First-principles data

## WTcIr2 in #63
r2SCAN results
rms electron velocity at the Fermi level: 5.56 10⁵ m/s
plasma frequency ωp along a: 4.51 eV
plasma frequency ωp along b: 4.93 eV
ωp,c: 6.19 eV